Computed values

r²SCAN run on O vacancy with added N near the amorphous HfO2/amorphous InGa3Zn2O8 interface, depth in a-InGa3Zn2O8 = 0.7 Å, relative to interface 1 (remark: one site in one model; a metastable level in HSE06; the glass itself may hold the carrier; includes a wider rearrangement of the stack; the same calculation in HSE06 missed its lab check) finished: transition level above valence band of amorphous InGa3Zn2O8 (+4/+3) = 1.14 eV